Simulation summary

compound	symmetry	method	smallest vertical gap relative to the band gap Eg, both from DD-r2SCANH [eV]
Cd₂Ge₂As₃P	C2	DD-r2SCANH with spin-orbit coupling	0.00
CuCd2GaTe4	I-4	DD-r2SCANH with spin-orbit coupling	0.00
BaHgS₂	Pmc2₁	DD-r2SCANH with spin-orbit coupling	0.06
LiSi₂N₃	Cmc2₁	DD-r2SCANH	0.51